When O⁺ fragment ion production via e⁻ + IrO2Br → IrOBr + O⁺ + 2e⁻ in the gas phase is calculated with CCSD(T)//ωB97X-D3(BJ) (remark: not checked against measurements; some of this molecule's thresholds have a large triples correction; spin-contaminated), the thermochemical threshold energy at 0 K is 18.52 eV.
We ran r2SCAN on the bcc Mo Σ11 (332)[1-10] symmetric tilt grain boundary containing Al (area per solute atom of 0.93 nm²) (remark: only its sign was checked against measurements) and found that its Rice-Wang change in the work of separation per solute atom (negative if embrittling) (solute at its most stable site on either fracture surface) is -0.67 eV and its change in the work of separation per area (solute at its most stable site on either fracture surface) is -0.12 J/m².
When an O atom (neighbours In at 2.05 Å (which has 4 O), In at 2.14 Å (4 O), In at 2.24 Å (6 O), In at 2.51 Å (6 O); 1.92 Å from the defect) at an O vacancy holding one H (charge -1; as H on metal; the missing O was bonded to 3 In; nearest metals In at 1.8 Å, In at 1.9 Å, In at 2.2 Å, In at 3.5 Å and In at 3.5 Å) in amorphous In2O3 is calculated with r2SCAN (remark: not checked against measurements; a learned potential made the glass; it may ionize in a larger cell; metals trap two of the electrons, and in HSE06 such forms are almost never as stable as charge +1; without the cell's charged background, about 0.2 eV higher per unit of positive charge; with the core hole its sign may differ), the initial-state O 1s binding-energy shift (relative to its element's mean in the defect-free film) is -0.03 eV and the initial-state O 1s binding-energy shift (relative to the same atom without the defect) is 0.47 eV.
We ran ωB97M-V//ωB97X-D3(BJ) on the gas-phase dissociation Rh(chd)⁺ → Rh⁺ + chd (chd: 1,3-cyclohexadiene) (remark: not checked against measurements; unsure, as CCSD(T) disagrees; an atom's spin-orbit lowering may be too small) and found that its dissociation energy at 0 K is 3.29 eV.
When Gd,F-codoped polar orthorhombic ZrO2 (Pca2₁) with Gd on 3.12% of cation sites and F on 1.56% of anion sites (fully relaxed Zr31GdO63F supercell, one special quasi-random structure) is calculated with LDA (remark: not checked against measurements), the lattice constant a is 5.222 Å, the lattice constant b is 5.028 Å and the lattice constant c is 5.045 Å.
We ran PBEsol ΔSCF on r2SCAN+rVV10 geometries on a Cl atom (bonded to Al) of intact adsorbed AlCl3 on bare β-Si3N4(0001) (coverage 0.67 per nm²) (remark: not checked against measurements; the surface is metastable, as it has a lower form; at best metastable, as a reacted form is lower) and found that its core-level Cl 2p3/2 binding-energy shift (relative to Cl bonded to Al in gaseous AlCl3) is -1.00 eV.
We ran r2SCAN on the Σ13 (320)[001] symmetric tilt grain boundary in fcc Ir and found that its shortest Ir-Ir distance is 2.40 Å.
We ran r2SCAN+rVV10 on the band of the Mo-O stretch of O bonded to Al and Mo (mixed with the Al-O stretch of O bonded to Al and Mo; one mode per cell) at the reacting site after the step MoO2Cl2 → MoO2Cl* + Cl* on bare AlN(10-10) (A_cell = 0.9 nm²) (remark: the product may have lower forms) and found that its mean length of the stretching bonds is 1.830 Å, its Cartesian force constant between the bond's two atoms (along the bond) is 24.7 eV/Å² and its share of the named motion in the band is 50 %.
When the gas-phase reaction PH2(iBu) → PH2 + iBu is calculated with PBE0-D3(BJ), the bond dissociation enthalpy at 298 K is 285.3 kJ/mol and the reaction entropy at 298 K and 1 bar is 174 J/(mol K).
We ran r2SCAN+rVV10 on one Kr atom in a-BN (sp²) (bottleneck of one cell, ring atoms: 8 B and 8 N, center to nearest atom of unperturbed glass: 2.02 Å, shortest contact: 2.48 Å for Kr–B) (remark: not checked against measurements; the glass is a bond-switching model) and found that its barrier to permeation (highest point of the easiest path through the glass, relative to the free gas) is 2.72 eV, its barrier to diffusion (highest point of the easiest path through the glass, relative to the lowest site) is 2.44 eV and its zero-point correction to the barrier to permeation is 0.02 eV.
We ran r2SCAN+rVV10 on S substituting for Sc at the coincidence interface of Al3Sc(111) with two sheets of graphene (one solute atom per 0.87 nm², matched at 3:16 surface cells, rotated by 30°, graphene strained by 1.8% and 1.8%) (remark: not checked against measurements; an idealized interface, with no sites tried inside the graphene; the solute relaxes over 1 Å off that site) and found that its segregation energy from a substitutional site in bulk Al3Sc (negative if bound) (most stable site) is -2.08 eV.
When the ligand transfer F* + SiHCl(CH3)2 → H* + SiFCl(CH3)2, which hands H to a top Al atom (originally bonded to 3 O and 3 F) on fluorinated α-Al2O3(0001), with 15.3 F per nm² (1.37 nm² cell) is calculated with rev-vdW-DF2//r2SCAN+rVV10 (remark: not checked against measurements), the adsorption energy before reaction (negative if bound) is -0.25 eV, the reaction energy (from the separated reactants to the separated products) is 0.62 eV, the reaction energy (from the separated reactants to the adsorbed products, before desorption) is 0.32 eV and the desorption energy of the gaseous product is 0.30 eV.
When anatase TiO2:Sr,F (1 Sr replacing Ti, 2 F replacing O, 16-formula-unit cell) (most stable configuration found, cell and ions fully relaxed, P-4m2 symmetry) is calculated with r2SCAN+rVV10 (remark: not checked against measurements), the shortest lattice constant is 3.778 Å, the middle lattice constant is 3.778 Å, the longest lattice constant is 10.016 Å, the volume per formula unit is 35.74 Å³ and the largest displacement from an ideal site is 0.82 Å.
When the reaction SiH2(OH)-Si(OH)3 + F⁻ (Si-Si cleavage, aqueous, Si cluster model) (3 extra explicit H2O, [etchant] = 1 M, associative pathway) is calculated with r2SCAN-D4/SMD//B3LYP-D4 (remark: this method missed its lab check), the Gibbs energy barrier at 25 °C (largest rise from the reactants or any minimum reached first) is 81.7 kJ/mol and the log10 of the Eyring rate per bond in s⁻¹ (25 °C, 1 mol/L of etchant) is -1.5.
When In at the (10-12)[1-210] symmetric tilt grain boundary in hcp Ru (most stable site, one solute atom per 0.69 nm²) is calculated with r2SCAN, the shortest In-Ru distance from the solute is 2.66 Å, the Bader charge of the In solute is 0.60 e and the Voronoi volume of the In solute is 16.0 Å³.
When F on O's site in amorphous In-Ga-Zn oxide (In:Ga:Zn = 10:1:1) is calculated with r2SCAN (remark: a learned potential made the glass; not checked against measurements; some sites trap no further electrons; some of its traps are shallow in r2SCAN, and may ionise in a larger cell), the standard deviation over sites of the transition level (+1/-1) is 0.39 eV.